DFT results

Within LDA, Y-doped rutile TiO2 with 2 Y replacing Ti and 1 O vacancy per 8 formula units (energetically preferred among sampled configurations, (110) thin film coherent with MoO2, C2 structure, axes a ≤ b of the rutile parent cell) (remark: not checked against measurements; the rutile cell is partly reconstructed; an anion lies between two sites, so this means little; functionals give different space groups; for one orientation of the dopants; the film keeps a shear from its dopants' order; undoped rutile TiO2 comes out much too soft; includes local shifts around the defects) is found to have an ionic dipole moment per unit volume from formal charges of 10.1 μC/cm2.
BaTiO3 (perovskite, 8 f.u. cell, 1 Ca in place of Ba, 1 Hf in place of Ti) (single SQS, zero stress, space group R3m, pseudocubic axes a ≤ b ≤ c) was studied in PBEsol (remark: not checked against measurements; the cell is polar, so this may be a frozen ferroelectric's response; includes local shifts around the defects), where its ionic dipole moment per unit volume from formal charges equals 23.7 μC/cm2.
rutile TiO2 with 2 Al for Ti and 1 O vacancy in 8 formula units (lowest arrangement found, (101) film strained 50% of the way to the lattice of RuO2, space group P1, the ideal rutile cell's axes) was studied in r2SCAN+rVV10 (remark: not checked against measurements; the film keeps a shear from its dopants' order; undoped rutile TiO2 comes out much too soft; includes local shifts around the defects), where its ionic dipole moment per unit volume from formal charges equals 12.1 μC/cm2.
Within LDA, perovskite-type NaTaO3 ((110) film at +2% biaxial strain, space group Pna21, pseudocubic axes a ≤ b) (remark: not checked against measurements; functionals disagree on how polar it is; the cell is polar, so this may be a frozen ferroelectric's response; the soft mode is very sensitive to the pseudopotentials) is found to have an ionic dipole moment per unit volume from formal charges of 4.5 μC/cm2.
rutile TiO2 with 1 Ti replaced by In and 1 by P in a supercell of 16 formula units (lowest-energy configuration found, relaxed to zero stress, space group Cm, parent rutile axes with a ≤ b) was studied in PBEsol (remark: not checked against measurements; the cell is polar, so this may be a frozen ferroelectric's response; undoped rutile TiO2 comes out much too soft; includes local shifts around the defects), where its ionic dipole moment per unit volume from formal charges equals 15.4 μC/cm2.
Within LDA, SrTiO3 (perovskite, 8 f.u. cell, 4 Ba in place of Sr, 4 Zr in place of Ti) (single stress-free SQS cell, P1, axes a_pc ≤ b_pc ≤ c_pc) (remark: not checked against measurements; the cell is polar, so this may be a frozen ferroelectric's response; omits the quantum motion that keeps real SrTiO3 non-polar; includes local shifts around the defects) is found to have an ionic dipole moment per unit volume from formal charges of 12.5 μC/cm2.
Within r2SCAN+rVV10, Nd-doped anatase TiO2 with 2 Nd substituting for Ti and 1 oxygen vacancy per 16 formula units (most stable of the configurations tested, unstressed, P1 space group, axes in the ideal anatase setting with a ≤ b) (remark: not checked against measurements; the anatase cell is partly reconstructed; an anion lies between two sites, so this means little; functionals give different space groups; the cell is polar, so this may be a frozen ferroelectric's response; includes local shifts around the defects) is found to have an ionic dipole moment per unit volume from formal charges of 15.7 μC/cm2.
perovskite-phase BaTiO3 with 1 yttrium substituted for titanium and 1 hydrogen interstitial for every 8 formula units (stress-free P1 cell, most stable ordering found, pseudocubic frame with a ≤ b ≤ c) was studied in LDA (remark: not checked against measurements; the cell is polar, so this may be a frozen ferroelectric's response; includes local shifts around the defects), where its ionic dipole moment per unit volume from formal charges equals 21.9 μC/cm2.
Within r2SCAN+rVV10, perovskite-type SrZrO3 in which 1 Sr are replaced by La and 1 Sr by K, per 8 formula units (min-energy config. found, stress = 0, SG Pm, axes a_pc ≤ b_pc ≤ c_pc) (remark: not checked against measurements; the cell is polar, so this may be a frozen ferroelectric's response; includes local shifts around the defects) is found to have an ionic dipole moment per unit volume from formal charges of 4.4 μC/cm2.
CaTiO3 (perovskite, 8 f.u. cell, 1 Nd in place of Ca, 1 Al in place of Ti) (single stress-free SQS cell, P1, axes a_pc ≤ b_pc ≤ c_pc) was studied in LDA (remark: not checked against measurements; the perovskite cell's tilts and polarity may come from its cation order; the cell is polar, so this may be a frozen ferroelectric's response; includes local shifts around the defects), where its ionic dipole moment per unit volume from formal charges equals 2.7 μC/cm2.
perovskite-phase SrZrO3 with 1 gallium substituted for zirconium and 1 hydrogen interstitial for every 8 formula units (stress-free P1 cell, most stable ordering found, pseudocubic frame with a ≤ b ≤ c) was studied in LDA (remark: not checked against measurements; the cell is polar, so this may be a frozen ferroelectric's response; includes local shifts around the defects), where its ionic dipole moment per unit volume from formal charges equals 1.6 μC/cm2.
a perovskite SrTiO3/SrZrO3 (001) superlattice (2+2 cation planes per period, relaxed, Pmc21 (#26), axes of the pseudocubic cell with a ≤ b) was studied in r2SCAN+rVV10 (remark: not checked against measurements; the cell is polar, so this may be a frozen ferroelectric's response; omits the quantum motion that keeps real SrTiO3 non-polar), where its ionic dipole moment per unit volume from formal charges equals 13.0 μC/cm2.
Within LDA, perovskite SrZrO3 with 1 Mg for Zr and 2 La for Sr in 8 formula units (lowest arrangement found, stress-free, space group P1, pseudocubic axes a ≤ b ≤ c) (remark: not checked against measurements; the cell is polar, so this may be a frozen ferroelectric's response; includes local shifts around the defects) is found to have an ionic dipole moment per unit volume from formal charges of 4.2 μC/cm2.
Gd/F co-substituted anatase TiO2 with 1 Gd on the Ti sublattice and 1 F on the O sublattice per 16 f.u. (most stable of the configurations tested, unstressed, P1 space group, axes in the ideal anatase setting with a ≤ b) was studied in LDA (remark: not checked against measurements; functionals give different space groups; the cell is polar, so this may be a frozen ferroelectric's response; includes local shifts around the defects), where its ionic dipole moment per unit volume from formal charges equals 2.6 μC/cm2.
Within LDA, rutile TiO2 with 1 Bi for Ti and 1 interstitial H in 16 formula units (lowest arrangement found, stress-free, space group P1, the ideal rutile cell's axes a ≤ b) (remark: not checked against measurements; the rutile cell can't hold a distortion that may lower it; functionals disagree on how polar it is; the cell is polar, so this may be a frozen ferroelectric's response; undoped rutile TiO2 comes out much too soft; includes local shifts around the defects) is found to have an ionic dipole moment per unit volume from formal charges of 4.6 μC/cm2.